Calculated properties

TiN | SCAN | density of states within about 0.2 eV of the Fermi level: 0.410 states/eV per atom | mean Fermi velocity: 7.313 10⁵ m/s
Ga2InAsSb2 [P3m1] | DFT-PBEsol | density of states within about 0.2 eV of the Fermi level: 0.083 states/eV per atom
hexagonal FeGe(10-10) surface [P6/mmm, No. 191], 15.6 Å thick film | DFT (LDA) | density of states within about 0.2 eV of the Fermi level: 1.010 states/eV per atom | spin polarisation near the Fermi level: -47.39 % | largest spin moment on one atom: 1.273 μB
δ′-Ti2N(001) surface, 6.6 Å thick film | DFT-PBE | density of states within about 0.2 eV of the Fermi level: 0.678 states/eV per atom
Y2AlSi2 [Immm], (100) surface, 8.2 Å film | DFT-PBEsol (remark: doubtful) | density of states within about 0.2 eV of the Fermi level: 0.741 states/eV per atom
Au4Ag, film with its surfaces parallel to the (001) planes, around 7 Å thick, {110} surface in the parent cubic setting, substitutional Ni on the outermost Au sites | DFT-PBE | density of states within about 0.2 eV of the Fermi level: 1.268 states/eV per atom | spin polarisation near the Fermi level: -59.08 % | largest spin moment on one atom: 0.460 μB
TaB, film with its surfaces parallel to the (110) planes, thickness ≈ 11 Å, Nb substituted for the outermost Ta | DFT-PBE | density of states within about 0.2 eV of the Fermi level: 0.504 states/eV per atom
Li2VO2F, (100) film, about 9 Å thick (on the ordered crystal's own axes), with Fe for the outermost V | DFT-PBEsol | density of states within about 0.2 eV of the Fermi level: 0.307 states/eV per atom | spin polarisation near the Fermi level: 32.14 % | largest spin moment on one atom: 2.391 μB
CoNiCu(11-20) surface [P3m1, No. 156], 3.7 Å thick film | DFT-PBEsol | density of states within about 0.2 eV of the Fermi level: 1.292 states/eV per atom | spin polarisation near the Fermi level: -72.87 % | largest spin moment on one atom: 1.873 μB
MgNi2Sn(110) surface [Fm-3m, No. 225], 4.4 Å thick film | DFT-PBE | density of states within about 0.2 eV of the Fermi level: 0.612 states/eV per atom
CaAg [Cmcm, No. 63] | DFT-PBE | density of states within about 0.2 eV of the Fermi level: 0.596 states/eV per atom | mean Fermi velocity: 5.386 10⁵ m/s
perovskite CaRuO3(100) surface, 5.5 Å thick film | DFT-PBEsol (remark: doubtful) | density of states within about 0.2 eV of the Fermi level: 0.730 states/eV per atom
Ta [Im-3m], (110) surface, 7.0 Å film | BLYP | density of states within about 0.2 eV of the Fermi level: 1.405 states/eV per atom
TiNiSi4(11-20) surface [R-3m, No. 166], 9.1 Å thick film | DFT (LDA) | density of states within about 0.2 eV of the Fermi level: 0.414 states/eV per atom
ordered W0.5Mo0.5Si2 [Cmmm, No. 65] | DFT-PBE | density of states within about 0.2 eV of the Fermi level: 0.084 states/eV per atom
Ni3Ga2Sb2 [C2/m], (001) surface, 15.4 Å film | DFT (LDA) | density of states within about 0.2 eV of the Fermi level: 0.424 states/eV per atom
Ga, film with its surfaces parallel to the (0001) planes, thickness ≈ 12 Å, In substituted for the outermost Ga | vdW-DF2 (remark: doubtful) | density of states within about 0.2 eV of the Fermi level: 0.569 states/eV per atom
TaVN2(100) surface [Imm2, No. 44], 4.3 Å thick film | DFT-r2SCAN | density of states within about 0.2 eV of the Fermi level: 0.953 states/eV per atom
Ti2CN(10-10) surface [P-3m1, No. 164], 10.4 Å thick film | DFT-PBE | density of states within about 0.2 eV of the Fermi level: 0.578 states/eV per atom
NbSiAs(100) surface [P4/nmm, No. 129], 10.4 Å thick film | DFT-r2SCAN | density of states within about 0.2 eV of the Fermi level: 0.372 states/eV per atom
Ru(10-10) surface, 14.1 Å thick film | DFT (LDA) | density of states within about 0.2 eV of the Fermi level: 1.214 states/eV per atom
AgAl [P-6m2, No. 187] | DFT (LDA) | density of states within about 0.2 eV of the Fermi level: 0.258 states/eV per atom | mean Fermi velocity: 9.959 10⁵ m/s
TiAu4(110) surface [I4/m, No. 87], 4.6 Å thick film | WC | density of states within about 0.2 eV of the Fermi level: 0.861 states/eV per atom
CsCl-type MgPd(110) surface [Pm-3m, No. 221], 11.3 Å thick film | DFT-PBE | density of states within about 0.2 eV of the Fermi level: 0.408 states/eV per atom
Al3Ag(111) surface [Pm-3m, No. 221], 11.6 Å thick film | DFT-PBE | density of states within about 0.2 eV of the Fermi level: 0.427 states/eV per atom
NbS2 [P42/mnm], (001) surface, 4.9 Å film | DFT-PBEsol | density of states within about 0.2 eV of the Fermi level: 0.488 states/eV per atom
PtAl2(100) surface [I4/mcm, No. 140], 12.2 Å thick film | DFT-PBE | density of states within about 0.2 eV of the Fermi level: 0.417 states/eV per atom
BaCr2As2(101) surface [I4/mmm, No. 139], 11.4 Å thick film | DFT-PBEsol (remark: not the ground state) | density of states within about 0.2 eV of the Fermi level: 0.840 states/eV per atom | spin polarisation near the Fermi level: 11.50 % | largest spin moment on one atom: 2.800 μB
HfTaSe4 [C2/m, No. 12], ultrathin sheet, number of layers: 1 | DFT (LDA) (remark: doubtful) | density of states within about 0.2 eV of the Fermi level: 0.398 states/eV per atom
CuSnO2 [P4mm, No. 99], ultrathin sheet, 2-layer-thick film | DFT (LDA) (remark: doubtful) | density of states within about 0.2 eV of the Fermi level: 0.362 states/eV per atom
FeYAsS(100) surface [P4/nmm, No. 129], 8.9 Å thick film | DFT-PBE | density of states within about 0.2 eV of the Fermi level: 0.444 states/eV per atom | spin polarisation near the Fermi level: -35.19 % | largest spin moment on one atom: 2.112 μB
MnSnGe [P4/nmm, No. 129] | DFT-PBE (remark: not the ground state) | density of states within about 0.2 eV of the Fermi level: 0.727 states/eV per atom | spin polarisation near the Fermi level: -35.57 % | largest spin moment on one atom: 2.790 μB